| Compound | System | Method | Remark | Built-in voltage (Φ_Bn,top − Φ_Bn,bottom)/q at D = 0 [V] |
|---|---|---|---|---|
| short-circuited TiN(111)/Al₀.₆₇Sc₀.₃₃N(0001)/TiN(111) capacitor with a wurtzite film and Ti-terminated electrodes | 8 cation planes thick, ordered alloy with zigzag chains of the rarer cation, rock-salt TiN strained to fit the film, abrupt single-domain model, with Pt in place of the metal of the electrode's first plane at its top interface | PBEsol on r²SCAN+rVV10 geometries | not checked against measurements; the electrode is strained by up to 5.6%; an electrode reconstructed; such voltages were far off in lab checks, mostly with the wrong sign | 0.71 |
| a shorted capacitor of polar (Pca21) HfO2 (111) between Ru(0001) electrodes | 6 cation planes thick, hcp Ru strained to fit the film, abrupt single-domain model, polarization counted from cubic fluorite, with 1/2 O removed for each outermost cation at its top interface | LDA on r²SCAN+rVV10 geometries | not checked against measurements; such voltages were far off in lab checks, mostly with the wrong sign | -0.24 |
| short-circuited RuAl/PbTiO₃/RuAl (001) heterostructure with Ru-terminated RuAl and with PbTiO₃ in the tetragonal P4mm phase | 16 cation-plane slab terminated by TiO₂ at the bottom and PbO at the top, RuAl electrodes (CsCl structure type) strained in-plane to the film, abrupt interfaces, single-domain polarization | LDA on r²SCAN+rVV10 geometries | not checked against measurements; the electrode is strained by up to 8.0%; carriers spilled into the film in r2SCAN+rVV10, so barriers and fields reflect a pinned band edge, not the interface; such voltages were far off in lab checks, mostly with the wrong sign | 0.16 |
| a shorted capacitor of wurtzite Al0.67Sc0.33N (0001) between Mo(110) electrodes | 8 cation planes thick, ordered alloy with zigzag chains of the rarer cation, bcc Mo strained to fit the film, abrupt single-domain model, with Al in place of the metal of the electrode's first plane at its top interface | r²SCAN+rVV10 | not checked against measurements; an electrode reconstructed; such voltages were far off in lab checks, mostly with the wrong sign | -0.20 |
| short-circuited W(110)/Hf₀.₅Zr₀.₅O₂(001)/W(110) capacitor with a polar Pca2_1 film | t = 8 cation layers, cation-ordered, W (bcc) strained to lattice-match the film, abrupt monodomain model, P = 0 for cubic fluorite, 1/2 excess H per outermost cation site at the upper interface | PBEsol on r²SCAN+rVV10 geometries | not checked against measurements; such voltages were far off in lab checks, mostly with the wrong sign | 0.02 |
| short-circuited Mo(110)/Hf₀.₅Zr₀.₅O₂(001)/Mo(110) capacitor with a polar Pca2_1 film | 8 cation planes thick, ordered alloy, bcc Mo strained to fit the film, single domain, polarization counted from cubic fluorite, with Sn in place of all the outermost cations at its top interface | RPBE on r²SCAN+rVV10 geometries | not checked against measurements; an interface reacted; such voltages were far off in lab checks, mostly with the wrong sign | 0.55 |
| short-circuited Mo(110)/ZrO₂(001)/Mo(110) capacitor with a polar Pca2_1 film | 8 cation planes thick, bcc Mo strained to fit the film, abrupt single-domain model, polarization counted from cubic fluorite, with 1/2 O removed and 1/2 N added for each outermost cation at its top interface | r²SCAN+rVV10 | not checked against measurements; such voltages were far off in lab checks, mostly with the wrong sign | -0.45 |
| a shorted capacitor of polar (Pca21) Hf0.5Zr0.5O2 (001) between O-ended IrO2(100) electrodes | 8 cation planes thick, ordered alloy, rutile IrO2 strained to fit the film, abrupt single-domain model, polarization counted from cubic fluorite, with 1 O added for each outermost cation at its top interface | TASK on r²SCAN+rVV10 geometries | not checked against measurements; carriers spilled into the film in r2SCAN+rVV10, so barriers and fields reflect a pinned band edge, not the interface; such voltages were far off in lab checks, mostly with the wrong sign | 2.02 |
| polar Pca2_1 Hf₀.₅Zr₀.₅O₂(001) slab between the Ti faces of two TiN(111) electrodes shorted together | 8 cation planes thick, ordered alloy, rock-salt TiN strained to fit the film, single domain, polarization counted from cubic fluorite, with Ge in place of all the outermost cations at its top interface | RPBE on r²SCAN+rVV10 geometries | not checked against measurements; an interface reacted; such voltages were far off in lab checks, mostly with the wrong sign | 1.42 |